First-principles data

Within PBEsol, a neutral vacant F site (site 2 of 2) in CsH₄MnO₂F₄ (C2/c) (pure-element reservoirs, 24-atom supercell) is found to have a formation enthalpy of 3.6 eV.
Within r2SCAN+D4, a neutral native In interstitial in Bi₆In₈Mg (R3̄) (pure-element reservoirs, 30-atom supercell) is found to have a formation enthalpy of 0.1 eV.
Within r2SCAN, a neutral vacant Zn site in Zn₂RuY (I4/mmm) (pure-element reservoirs, 32-atom supercell) is found to have a formation enthalpy of 0.8 eV.
Within r2SCAN+rVV10, a neutral vacant Si site in Ni₅Si₂ (Cccm) (28-atom supercell, Si-rich conditions) is found to have a formation enthalpy of 3.2 eV.
Within optB88-vdW, a neutral Br vacancy in Ti2Cl3Br3 (P-62m) (24-atom cell, from the pure elements) is found to have a formation enthalpy of 3.2 eV.
Within WC, neutral Ta on the Si site (site 7 of 7) in TaSi₇C₈ (Cm) (pure-element reservoirs, 32-atom supercell) (remark: doubtful: it includes the strain energy of another functional's geometry) is found to have a formation enthalpy of 2.8 eV.
A neutral Al vacancy (site 2 of 4) in Al6As5Sb (Pmm2) (48-atom cell, from the pure elements) was studied in PBEsol, where its formation enthalpy equals 3.9 eV.
Within PBEsol, neutral Zr on the Au site in AgAuZr₂ (P4mm) (pure-element reservoirs, 32-atom supercell) is found to have a formation enthalpy of 2.1 eV.
Within r2SCAN, a neutral Pd vacancy in Ti6PdBi (Pm-3) (32-atom cell, from the pure elements) is found to have a formation enthalpy of 4.7 eV.
Neutral interstitial O in Sn₂Ge₃ (Cm) (30-atom supercell, Sn-rich conditions) was studied in r2SCAN (remark: doubtful: it includes the strain energy of another functional's geometry), where its formation enthalpy equals -1.8 eV.
A neutral vacant Zn site (site 2 of 3) in Zn₃Cd₄MgO₈ (P3m1) (pure-element reservoirs, 48-atom supercell) was studied in PET-OMat-S (machine-learned potential), where its formation enthalpy equals 4.6 eV.
Neutral Sc on the Ba site in ScBaB₂O₆ (R3̄) (pure-element reservoirs, 40-atom supercell) was studied in SCAN+rVV10 (remark: doubtful: it includes the strain energy of another functional's geometry), where its formation enthalpy equals 0.0 eV.
A neutral Nb vacancy (4-fold site) in Nb3Ge2 (P4/mbm) (30-atom cell, Ge-rich) was studied in HSE06 (remark: doubtful: it includes the strain energy of another functional's geometry), where its formation enthalpy equals 1.3 eV.
Neutral Sn on the Pd site in SnPd₂Sr₅ (Fmmm) (pure-element reservoirs, 32-atom supercell) was studied in rev-vdW-DF2 (remark: doubtful: it includes the strain energy of another functional's geometry), where its formation enthalpy equals 0.0 eV.
A neutral vacant S site (site 1 of 4) in Hg₃Cd₃S₄Te₂ (P3m1) (pure-element reservoirs, 48-atom supercell) was studied in r2SCAN+SOC, where its formation enthalpy equals 3.3 eV.
A neutral vacant Zr site (site 1 of 2) in Zr₂O (P312) (36-atom supercell, Zr-rich conditions) was studied in SevenNet-l3i5 (machine-learned potential), where its formation enthalpy equals 1.5 eV.
Within r2SCAN+rVV10, a neutral vacant Te site (site 2 of 10) in WTa₄Te₁₀ (Cm) (pure-element reservoirs, 45-atom supercell) is found to have a formation enthalpy of 1.5 eV.
Within r2SCAN, a neutral vacant S site (next to 2 Cd and 4 Sn) in SnCd₄S₅ (I4/mmm) (pure-element reservoirs, 50-atom supercell) is found to have a formation enthalpy of 1.5 eV.
A neutral Ag vacancy in Sr6AgIn (C2/m) (32-atom cell, from the pure elements) was studied in HSE06 (remark: doubtful: it includes the strain energy of another functional's geometry), where its formation enthalpy equals 0.6 eV.
Within r2SCAN, a neutral Te vacancy in Y3AsTe2 (P-3m1) (54-atom cell, from the pure elements) is found to have a formation enthalpy of 3.7 eV.
A neutral Sn-on-Ru antisite in La3Ru2Sn7 (P2/m) (24-atom cell, from the pure elements) was studied in r2SCAN (remark: doubtful: it includes the strain energy of another functional's geometry), where its formation enthalpy equals 2.0 eV.
Within HSE06, neutral Pd on the As site in CuPd₂As (Fm3̄m) (pure-element reservoirs, 32-atom supercell) (remark: doubtful: it includes the strain energy of another functional's geometry) is found to have a formation enthalpy of 0.4 eV.
Neutral Zr on the As site (6-fold site) in TiZrAs₂ (R3m) (pure-element reservoirs, 28-atom supercell) was studied in SevenNet-0 (machine-learned potential), where its formation enthalpy equals 3.6 eV.
Within r2SCAN, a neutral Na-on-Y antisite (site 2 of 2) in NaYO2 (C2/c) (32-atom cell, from the pure elements) (remark: doubtful: it includes the strain energy of another functional's geometry) is found to have a formation enthalpy of 9.4 eV.